Formula; System; Method; Remark; Result
Al(N(CH3)3)* decomposition to Al* and N(CH3)3* on aluminum-terminated Ni2Al3(10-11); -; harmonic transition-state theory on optB88-vdW//rev-vdW-DF2; the same calculation in rev-vdW-DF2 missed its lab check on barriers; "log10 of the forward rate constant in s⁻¹ at 200 °C 7.1; log10 of the forward rate constant in s⁻¹ at 300 °C 8.3; log10 of the forward rate constant in s⁻¹ at 400 °C 9.1; log10(k_rev/s⁻¹) at 300 °C, per site at unit coverages 7.9"
splitting of surface-bound CH3CH(CH3)O into surface-bound CH3CHCH3 and one oxygen adatom on the silicon/titanium-terminated (131) face of C54 TiSi2 (a-axis shortest, c-axis longest); -; harmonic transition-state theory on r2SCAN+rVV10//rev-vdW-DF2; the same calculation in rev-vdW-DF2 missed its lab check on barriers; "log10 of the forward rate constant in s⁻¹ at 200 °C 4.1; log10 of the forward rate constant in s⁻¹ at 300 °C 5.6; log10 of the forward rate constant in s⁻¹ at 400 °C 6.7; log10(k_rev/s⁻¹) at 300 °C, per site at unit coverages -3.2"
reaction Al(EtCp)* → Al* + (EtCp)* on Al/Ru-terminated RuAl(110); -; harmonic transition-state theory on RPBE//rev-vdW-DF2; "the barrier may be too low, as DFT didn't follow the whole path; DFT didn't follow the whole path"; "log10 of the forward rate constant in s⁻¹ at 200 °C 2.2; log10 of the forward rate constant in s⁻¹ at 300 °C 4.0; log10 of the forward rate constant in s⁻¹ at 400 °C 5.3; log10(k_rev/s⁻¹) at 300 °C, per site at unit coverages 8.3; log10 γ at 300 °C, γ = reaction probability per gas-surface collision 0.0"
MoO2Cl2(a) → MoOCl2(a) + O(a) on the Mo(321) surface with a preadsorbed silicon density of 5.4 atoms/nm²; slab area 1.11 × 10⁻¹⁴ cm² per cell; harmonic transition-state theory on RPBE//rev-vdW-DF2; "it may split as it lands; may be too fast, as any rise to the separated fragments isn't counted"; "log10 of the forward rate constant in s⁻¹ at 200 °C 7.7; log10 of the forward rate constant in s⁻¹ at 300 °C 8.5; log10 of the forward rate constant in s⁻¹ at 400 °C 9.1"
loss of one I atom from adsorbed CH3I to the surface, forming CH3* and I*, on Si-terminated Mo5Si3(110); -; harmonic transition-state theory on optB88-vdW//rev-vdW-DF2; the same calculation in rev-vdW-DF2 missed its lab check on barriers; "log10 of the forward rate constant in s⁻¹ at 200 °C 6.5; log10 of the forward rate constant in s⁻¹ at 300 °C 7.6; log10 of the forward rate constant in s⁻¹ at 400 °C 8.4; log10(k_rev/s⁻¹) at 300 °C, per site at unit coverages -5.9; log10 γ at 300 °C, γ = reaction probability per gas-surface collision -0.6"
reaction Co(iPr-dad)2* → Co(iPr-dad)* + iPr-dad* on Co/Si-terminated CoSi(100) precovered with 2.6 CH3 per nm²; 1.56 nm² cell, iPr-dad: 1,4-diisopropyl-1,4-diazabutadiene; harmonic transition-state theory on rev-vdW-DF2; "this method missed its lab check on clean surfaces' barriers; the program warned about an electronic state; no saddle, and the path may rise further; may be too fast, as any rise to the separated fragments isn't counted"; "log10 of the forward rate constant in s⁻¹ at 200 °C -6.8; log10 of the forward rate constant in s⁻¹ at 300 °C -3.6; log10 of the forward rate constant in s⁻¹ at 400 °C -1.3"
reaction Ni(acac)2* → Ni(CH3C(O)CHC(CH2)O)(acac)* + H* on Ni/Si-terminated NiSi(111) precovered with 3.9 CH3 per nm²; 1.54 nm² cell, acac: acetylacetonate; harmonic transition-state theory on rev-vdW-DF2; "this method missed its lab check on clean surfaces' barriers; may be too fast, as any rise to the separated fragments isn't counted"; "log10 of the forward rate constant in s⁻¹ at 200 °C 2.2; log10 of the forward rate constant in s⁻¹ at 300 °C 4.0; log10 of the forward rate constant in s⁻¹ at 400 °C 5.3"
reaction Ru(MeCp)2* + O* → Ru(cyclo[C(CH2)CHCHCHCH])(MeCp)* + OH* on Ru(0001) precovered with 7.5 O per nm²; slab area 1.59 × 10⁻¹⁴ cm² per cell; harmonic transition-state theory on optB88-vdW//rev-vdW-DF2; "the same calculation in rev-vdW-DF2 missed its lab check on clean surfaces' barriers; may be too fast, as any rise to the separated fragments isn't counted"; "log10 of the forward rate coefficient in s⁻¹ per surface site at 200 °C, for unit coverages of the reactants -1.9; log10 of the forward rate coefficient in s⁻¹ per surface site at 300 °C, for unit coverages of the reactants 0.8; log10 of the forward rate coefficient in s⁻¹ per surface site at 400 °C, for unit coverages of the reactants 2.7"
surface reaction CH3CH(CH2)NCCH3_ads → CH3C(CH2)NCCH3_ads + H_ads on CoSi2(110), Co/Si termination; -; harmonic transition-state theory on optB88-vdW//rev-vdW-DF2; the same calculation in rev-vdW-DF2 missed its lab check on barriers; "log10 of the forward rate constant in s⁻¹ at 200 °C 3.7; log10 of the forward rate constant in s⁻¹ at 300 °C 5.3; log10 of the forward rate constant in s⁻¹ at 400 °C 6.3"
surface reaction CNH* → CN* + H* over θ-CuAl2(101) (Al/Cu termination); -; harmonic transition-state theory on RPBE//rev-vdW-DF2; a much lower path may exist; "log10 of the forward rate constant in s⁻¹ at 200 °C 6.4; log10 of the forward rate constant in s⁻¹ at 300 °C 7.8; log10 of the forward rate constant in s⁻¹ at 400 °C 8.9; log10(k_rev/s⁻¹) at 300 °C, per site at unit coverages 3.3"
the reaction Hf(NH2)Br3* → Hf(NH)Br3* + H* on Hf/N-terminated HfN(100); -; harmonic transition-state theory on RPBE//rev-vdW-DF2; -; "log10 of the forward rate constant in s⁻¹ at 200 °C -0.5; log10 of the forward rate constant in s⁻¹ at 300 °C 1.9; log10 of the forward rate constant in s⁻¹ at 400 °C 3.6; log10(k_rev/s⁻¹) at 300 °C, per site at unit coverages -3.3"
cleavage of AlCl3* into AlCl2* and Cl* on IrAl(110) with Al/Ir termination and 7.8 preadsorbed Cl per nm²; slab area 1.02 × 10⁻¹⁴ cm² per cell; harmonic transition-state theory on optB88-vdW//rev-vdW-DF2; "the same calculation in rev-vdW-DF2 missed its lab check on clean surfaces' barriers; an adsorbed state may be short-lived; it may split as it lands; the layer rearranges into a higher form than its reference, and a lower one may exist; only an estimate, as no saddle converged; may be too fast, as any rise to the separated fragments isn't counted; the reactant is unbound in this method, so this means little"; "log10 of the forward rate constant in s⁻¹ at 200 °C 8.0; log10 of the forward rate constant in s⁻¹ at 300 °C 8.8; log10 of the forward rate constant in s⁻¹ at 400 °C 9.4"
the reaction Si2H6* → SiH3SiH2* + H* on Si-terminated MnP-type RhSi(011) (axes b < a < c) precovered with 4.4 PF3 per nm²; 1.58 nm² cell; harmonic transition-state theory on rev-vdW-DF2; "this method missed its lab check on clean surfaces' barriers; an adsorbed state may be short-lived"; "log10 of the forward rate constant in s⁻¹ at 200 °C 10.3; log10 of the forward rate constant in s⁻¹ at 300 °C 10.4; log10 of the forward rate constant in s⁻¹ at 400 °C 10.5; log10(k_rev/s⁻¹) at 300 °C, per site at unit coverages 9.4"
reaction Al(N(CH3)2)3Br* → Al(N(CH3)2)2Br* + N(CH3)2* on Al-terminated D023-ZrAl3(110); -; harmonic transition-state theory on r2SCAN+rVV10//rev-vdW-DF2; the same calculation in rev-vdW-DF2 missed its lab check on barriers; "log10 of the forward rate constant in s⁻¹ at 200 °C 8.9; log10 of the forward rate constant in s⁻¹ at 300 °C 9.6; log10 of the forward rate constant in s⁻¹ at 400 °C 10.0; log10(k_rev/s⁻¹) at 300 °C, per site at unit coverages -2.7"
decomposition of ScI3* to ScI2* + I* on the Al/Sc termination of Al3Sc(111) in the presence of preadsorbed aluminum (16.4 atoms/nm²); slab area 1.16 × 10⁻¹⁴ cm² per cell; harmonic transition-state theory on r2SCAN+rVV10//rev-vdW-DF2; "the same calculation in rev-vdW-DF2 missed its lab check on clean surfaces' barriers; the surface itself rearranges; the barrier may be too high, as the path starts above the reactants' lowest state; the saddle has no imaginary mode on a rigid slab; the saddle is mainly another motion than the bond's breaking; may be too fast, as any rise to the separated fragments isn't counted"; "log10 of the forward rate constant in s⁻¹ at 200 °C 3.9; log10 of the forward rate constant in s⁻¹ at 300 °C 5.4; log10 of the forward rate constant in s⁻¹ at 400 °C 6.4"
RhCl3* dissociation to RhCl2* + Cl* on CO/Rh(111) with 9.9 CO species/nm²; cell cross-section 1.01 nm^2; harmonic transition-state theory on RPBE//rev-vdW-DF2; "may be too fast, as any rise to the separated fragments isn't counted; the reactant is unbound in this method, so this means little"; "log10 of the forward rate constant in s⁻¹ at 200 °C 13.0; log10 of the forward rate constant in s⁻¹ at 300 °C 13.1; log10 of the forward rate constant in s⁻¹ at 400 °C 13.1"
reaction NiCl2* + Al* → AlCl* + NiCl* on Al/Ni-terminated NiAl(110) precovered with 12.8 Al per nm²; slab area 0.94 × 10⁻¹⁴ cm² per cell; harmonic transition-state theory on r2SCAN+rVV10//rev-vdW-DF2; "the same calculation in rev-vdW-DF2 missed its lab check on clean surfaces' barriers; it may split as it lands; the surface itself rearranges; the barrier may be too low, as DFT didn't follow the whole path; a lower minimum lies just before the saddle; DFT didn't follow the whole path; may be too fast, as any rise to the separated fragments isn't counted"; "log10 of the forward rate coefficient in s⁻¹ per surface site at 200 °C, for unit coverages of the reactants 13.0; log10 of the forward rate coefficient in s⁻¹ per surface site at 300 °C, for unit coverages of the reactants 13.1; log10 of the forward rate coefficient in s⁻¹ per surface site at 400 °C, for unit coverages of the reactants 13.1"
*CHCCCHCHO + *O → *CHCCCHCO + *OH on Ir(100); -; harmonic transition-state theory on RPBE//rev-vdW-DF2; -; "log10 of the forward rate coefficient in s⁻¹ per surface site at 200 °C, for unit coverages of the reactants 1.4; log10 of the forward rate coefficient in s⁻¹ per surface site at 300 °C, for unit coverages of the reactants 3.5; log10 of the forward rate coefficient in s⁻¹ per surface site at 400 °C, for unit coverages of the reactants 4.9"
SiH2I2* → SiHI2* + H* on δ-Ni2Si(100) (b < a < c), Ni-terminated, 5.7 Cl nm⁻² precoverage; slab area 1.05 × 10⁻¹⁴ cm² per cell; harmonic transition-state theory on r2SCAN+rVV10//rev-vdW-DF2; "the same calculation in rev-vdW-DF2 missed its lab check on clean surfaces' barriers; an adsorbed state may be short-lived; it may split as it lands"; "log10 of the forward rate constant in s⁻¹ at 200 °C 12.9; log10 of the forward rate constant in s⁻¹ at 300 °C 12.9; log10 of the forward rate constant in s⁻¹ at 400 °C 12.9"
bimolecular surface reaction of Al(CH3)3Cl and WO2Cl adsorbates to Al(CH3)2Cl and WO2(CH3)Cl adsorbates on the (110) face of tungsten; -; harmonic transition-state theory on rev-vdW-DF2; "this method missed its lab check on barriers; a bond is so stretched that an adsorbate may be little more than its pieces; only an estimate, as no saddle converged"; "log10 of the forward rate coefficient in s⁻¹ per surface site at 200 °C, for unit coverages of the reactants 1.8; log10 of the forward rate coefficient in s⁻¹ per surface site at 300 °C, for unit coverages of the reactants 3.6; log10 of the forward rate coefficient in s⁻¹ per surface site at 400 °C, for unit coverages of the reactants 4.8"
surface step H2* → 2 H* over Al-terminated Al3Ta(110) carrying 15.8 Ta per nm²; slab area 1.4 × 10⁻¹⁴ cm² per cell; harmonic transition-state theory on r2SCAN+rVV10//rev-vdW-DF2; "the same calculation in rev-vdW-DF2 missed its lab check on clean surfaces' barriers; an adsorbed state may be short-lived; it may split as it lands"; "log10 of the forward rate constant in s⁻¹ at 200 °C 13.0; log10 of the forward rate constant in s⁻¹ at 300 °C 12.9; log10 of the forward rate constant in s⁻¹ at 400 °C 12.8"
H loss from SiH4* to give SiH3* and H* on the Si-terminated (110) facet of Mo3Si already carrying 17.7 F adatoms per nm²; slab area 1.35 × 10⁻¹⁴ cm² per cell; harmonic transition-state theory on rev-vdW-DF2; "this method missed its lab check on clean surfaces' barriers; the surface itself rearranges; it may split as it lands; the barrier may be too high, as the path starts above the reactants' lowest state; the layer rearranges into a higher form than its reference, and a lower one may exist"; "log10 of the forward rate constant in s⁻¹ at 200 °C -14.3; log10 of the forward rate constant in s⁻¹ at 300 °C -10.1; log10 of the forward rate constant in s⁻¹ at 400 °C -7.1"
surface reaction SiH2Cl_ads → SiHCl_ads + H_ads on Ti5Si3(0001), Si/Ti termination; -; harmonic transition-state theory on rev-vdW-DF2; "this method missed its lab check on barriers; the program warned about an electronic state"; "log10 of the forward rate constant in s⁻¹ at 200 °C 9.3; log10 of the forward rate constant in s⁻¹ at 300 °C 9.9; log10 of the forward rate constant in s⁻¹ at 400 °C 10.4; log10(k_rev/s⁻¹) at 300 °C, per site at unit coverages 2.6"
the reaction W(CH3)6* → W(CH2)(CH3)5* + H* on Si-terminated tetragonal WSi2(112) precovered with 6.4 Cl per nm²; 1.24 nm² cell; harmonic transition-state theory on r2SCAN+rVV10//rev-vdW-DF2; "the same calculation in rev-vdW-DF2 missed its lab check on clean surfaces' barriers; the surface itself rearranges; an adsorbed state may be short-lived; only a state on top of the layer, and a chemisorbed one may have been missed; the layer has a lower arrangement that the search missed; the layer rearranges into a higher form than its reference, and a lower one may exist; may include a further rebuilding of the surface; only an estimate, as no saddle converged; may be too fast, as any rise to the separated fragments isn't counted"; "log10 of the forward rate constant in s⁻¹ at 200 °C 0.7; log10 of the forward rate constant in s⁻¹ at 300 °C 2.5; log10 of the forward rate constant in s⁻¹ at 400 °C 3.8"